triclinic Au4S4IBr3 (P1) by optB88-vdW -> V/N 27 Å³ per atom